First-principles data

When Ru2VNb (space group No. 123) is calculated with PET-MAD-S 1.6 (machine-learned potential), the arithmetic mean of the Voigt and Reuss shear moduli is 52.64 GPa, the VRH Young's modulus is 144.7 GPa, the elastic constant C11 is 332.2 GPa, the elastic constant C12 is 114.6 GPa, the elastic constant C13 is 133.3 GPa and the elastic constant C33 is 293.9 GPa. When Sc3CuZn2CdSi2 (space group Amm2) is calculated with SevenNet-l3i5 (machine-learned potential), the arithmetic mean of the Voigt and Reuss shear moduli is 34.02 GPa, the VRH Young's modulus is 91.13 GPa, the highest Γ-point phonon frequency of the simulation cell is 286.6 cm⁻¹, the ΔE_mix vs. P-62m Sc3CuZn3Si2 and P-62m Sc3CuCd3Si2 is 3.112 meV/atom, the Poisson's ratio (Hill) is 0.339 and the vL (polycrystal) is 5.138 km/s. We ran DFT (PBEsol) on InCdRbIBr5 (space group No. 1) and found that its arithmetic mean of the Voigt and Reuss shear moduli is 4.31 GPa, its VRH Young's modulus is 11.56 GPa, its highest Γ-point phonon frequency of the simulation cell is 182.4 cm⁻¹, its Poisson's ratio (Hill) is 0.341, its vL (polycrystal) is 2.072 km/s and its polycrystalline transverse sound velocity is 1.018 km/s. We ran SevenNet-0 (machine-learned potential) on BiCuBaAs (space group No. 129) and found that its arithmetic mean of the Voigt and Reuss shear moduli is 13.61 GPa, its VRH Young's modulus is 35.59 GPa, its elastic constant C11 is 64.58 GPa, its elastic constant C12 is 27.75 GPa, its elastic constant C13 is 16.50 GPa and its elastic constant C33 is 39.61 GPa. We ran PET-OMAD-S (machine-learned potential) on SnGePb3Si3 (space group No. 8) and found that its arithmetic mean of the Voigt and Reuss shear moduli is 19.02 GPa, its VRH Young's modulus is 50.20 GPa, its highest Γ-point phonon frequency of the simulation cell is 381.9 cm⁻¹, its Poisson's ratio (Hill) is 0.320, its vL (polycrystal) is 3.353 km/s and its polycrystalline transverse sound velocity is 1.725 km/s. When Mn2LiNa3Br4Cl4 (space group No. 6) is calculated with MACE-MPA-0 (machine-learned potential), the arithmetic mean of the Voigt and Reuss shear moduli is 8.55 GPa, the VRH Young's modulus is 22.09 GPa, the highest Γ-point phonon frequency of the simulation cell is 272.8 cm⁻¹, the ΔE_mix vs. Pmm2 Li2MnBr2Cl2 and Pmm2 Na2MnBr2Cl2 is 2.687 meV/atom, the Poisson's ratio (Hill) is 0.292 and the vL (polycrystal) is 3.179 km/s. When SnHfO4 (space group No. 65) is calculated with r2SCAN meta-GGA, the arithmetic mean of the Voigt and Reuss shear moduli is 103.4 GPa, the VRH Young's modulus is 267.7 GPa, the Poisson's ratio (Hill) is 0.294, the vL (polycrystal) is 6.619 km/s, the polycrystalline transverse sound velocity is 3.575 km/s and the Debye temperature derived from elastic moduli is 513.9 K. We ran SG4 on BaGe7P12 (space group No. 148) and found that its arithmetic mean of the Voigt and Reuss shear moduli is 35.37 GPa, its VRH Young's modulus is 84.18 GPa, its elastic constant C11 is 107.3 GPa and its elastic constant C12 is 20.32 GPa. When Zn2AgBO4 (space group No. 121) is calculated with MACE-MPA-0 (machine-learned potential), the arithmetic mean of the Voigt and Reuss shear moduli is 49.71 GPa, the VRH Young's modulus is 133.9 GPa, the elastic constant C11 is 227.4 GPa, the elastic constant C12 is 143.0 GPa, the elastic constant C13 is 122.2 GPa and the elastic constant C33 is 143.0 GPa. We ran DFT (PBEsol) on CuNa2Cl3 (space group No. 139) and found that its arithmetic mean of the Voigt and Reuss shear moduli is 15.19 GPa, its VRH Young's modulus is 39.49 GPa, its Poisson's ratio (Hill) is 0.300, its vL (polycrystal) is 4.172 km/s, its polycrystalline transverse sound velocity is 2.229 km/s and its Debye temperature derived from elastic moduli is 275.2 K. We ran SevenNet-0+D3(BJ) (machine-learned potential) on Al2InB2As5 (space group No. 8) and found that its arithmetic mean of the Voigt and Reuss shear moduli is 28.13 GPa, its VRH Young's modulus is 75.38 GPa, its Poisson's ratio (Hill) is 0.340, its Vickers hardness HV from an empirical formula is 4.248 GPa, its vL (polycrystal) is 4.882 km/s and its polycrystalline transverse sound velocity is 2.405 km/s. We ran PET-OMAD-S (machine-learned potential) on SnCdAg2S2Se2 (space group No. 1) and found that its arithmetic mean of the Voigt and Reuss shear moduli is 13.41 GPa, its VRH Young's modulus is 37.04 GPa, its highest Γ-point phonon frequency of the simulation cell is 326.0 cm⁻¹, its Poisson's ratio (Hill) is 0.381, its vL (polycrystal) is 3.578 km/s and its polycrystalline transverse sound velocity is 1.567 km/s. We ran PET-OMat-S (machine-learned potential) on CaMgS2 (space group Cmcm) (remark: doubtful: the cell is unstable against strain in DFT) and found that its arithmetic mean of the Voigt and Reuss shear moduli is 19.90 GPa, its VRH Young's modulus is 53.05 GPa, its Poisson's ratio (Hill) is 0.333, its vL (polycrystal) is 5.805 km/s, its polycrystalline transverse sound velocity is 2.904 km/s and its Debye temperature derived from elastic moduli is 343.0 K. When Cu7Ag3 (space group No. 99) is calculated with MEAM (force field), the arithmetic mean of the Voigt and Reuss shear moduli is 53.27 GPa, the VRH Young's modulus is 141.3 GPa, the elastic constant C11 is 217.3 GPa, the elastic constant C12 is 85.17 GPa, the elastic constant C13 is 115.5 GPa and the elastic constant C33 is 157.7 GPa. When SnRhIrHf (space group No. 119) is calculated with MACE-MPA-0 (machine-learned potential), the arithmetic mean of the Voigt and Reuss shear moduli is 73.21 GPa, the VRH Young's modulus is 195.5 GPa, the elastic constant C11 is 268.5 GPa, the elastic constant C12 is 161.3 GPa, the elastic constant C13 is 158.4 GPa and the elastic constant C33 is 286.5 GPa. When SrCaCu2Cl8 (space group I422) is calculated with PET-OMat-S (machine-learned potential), the arithmetic mean of the Voigt and Reuss shear moduli is 11.91 GPa, the VRH Young's modulus is 32.23 GPa, the highest Γ-point phonon frequency of the simulation cell is 271.3 cm⁻¹, the ΔE_mix vs. I4/mcm SrCuCl4 and I4/mcm CaCuCl4 is 1.808 meV/atom, the Poisson's ratio (Hill) is 0.353 and the vL (polycrystal) is 4.140 km/s. We ran SevenNet-0 (machine-learned potential) on Cu8P (space group I4/mmm) and found that its arithmetic mean of the Voigt and Reuss shear moduli is 30.95 GPa, its VRH Young's modulus is 86.26 GPa, its elastic constant C11 is 190.4 GPa, its elastic constant C12 is 100.3 GPa, its elastic constant C13 is 119.7 GPa and its elastic constant C33 is 157.3 GPa. When CdSiP2 (cadmium silicon phosphide) (space group No. 122) is calculated with DFT (PBEsol), the arithmetic mean of the Voigt and Reuss shear moduli is 40.70 GPa, the VRH Young's modulus is 105.0 GPa, the elastic constant C11 is 124.4 GPa, the elastic constant C12 is 61.88 GPa, the elastic constant C13 is 67.09 GPa and the elastic constant C33 is 110.1 GPa. When Pd2Pt6Si (space group Immm) is calculated with PET-MAD-S 1.6 (machine-learned potential), the arithmetic mean of the Voigt and Reuss shear moduli is 30.36 GPa, the VRH Young's modulus is 86.92 GPa, the highest Γ-point phonon frequency of the simulation cell is 194.6 cm⁻¹, the Poisson's ratio (Hill) is 0.431, the vL (polycrystal) is 3.798 km/s and the polycrystalline transverse sound velocity is 1.318 km/s. We ran PET-OMat-S (machine-learned potential) on Sc5PBi3As (space group No. 44) and found that its arithmetic mean of the Voigt and Reuss shear moduli is 33.85 GPa, its VRH Young's modulus is 87.09 GPa, its highest Γ-point phonon frequency of the simulation cell is 295.7 cm⁻¹, its ΔE_mix vs. Immm Sc5PBi4 and Immm Sc5PAs4 is 10.95 meV/atom, its Poisson's ratio (Hill) is 0.286 and its vL (polycrystal) is 4.154 km/s. When Cs4Au2AsP (space group Amm2) is calculated with DFT (PBEsol), the arithmetic mean of the Voigt and Reuss shear moduli is 6.26 GPa, the VRH Young's modulus is 16.89 GPa, the ΔE_mix vs. Cmcm Cs2AuAs and Cmcm Cs2AuP is -0.128 meV/atom, the Poisson's ratio (Hill) is 0.348, the vL (polycrystal) is 2.067 km/s and the polycrystalline transverse sound velocity is 0.998 km/s. We ran MACE-MPA-0 (machine-learned potential) on AuYO2 (space group No. 166) and found that its arithmetic mean of the Voigt and Reuss shear moduli is 33.91 GPa, its VRH Young's modulus is 92.83 GPa, its elastic constant C11 is 175.5 GPa, its elastic constant C12 is 79.05 GPa, its elastic constant C13 is 83.16 GPa and its elastic constant C33 is 226.4 GPa. When Zn5SSe2Te2 (space group No. 8) is calculated with DFT (PBEsol), the arithmetic mean of the Voigt and Reuss shear moduli is 27.53 GPa, the VRH Young's modulus is 71.67 GPa, the Poisson's ratio (Hill) is 0.301, the vL (polycrystal) is 4.237 km/s and the polycrystalline transverse sound velocity is 2.259 km/s. We ran PET-MAD-S 1.6 (machine-learned potential) on Na2Ba2SeSF2 (space group No. 74) and found that its arithmetic mean of the Voigt and Reuss shear moduli is 22.16 GPa, its VRH Young's modulus is 56.19 GPa, its highest Γ-point phonon frequency of the simulation cell is 315.9 cm⁻¹, its ΔE_mix vs. P4/nmm BaNaSeF and P4/nmm BaNaSF is 3.102 meV/atom, its Poisson's ratio (Hill) is 0.268 and its vL (polycrystal) is 4.104 km/s.